* Ni$_2$MnO$_6$ [P$\bar{3}$1m]: MGGAC mean electron mass 1.09 electron masses
* NbTaNa$_2$O$_6$ [Imm2]: HSE06 hybrid DFT mean electron mass 0.47 electron masses